r2SCAN gives FeCoB<sub>2</sub> (Pmn2<sub>1</sub>, no. 31) a density of 7.23 g/cm³, a decomposition energy (negative if stable) of 34 meV atom⁻¹, a cohesive energy of the solid of 5.69 eV atom⁻¹ and a DOS at E<sub>F</sub> of 0.45 per eV per atom.
r²SCAN+U+rVV10 predicts that chromium(V) fluoride (Pbcm, no. 57) has a calculated smallest direct band-gap energy E<sub>g</sub>,dir of 1.09 eV.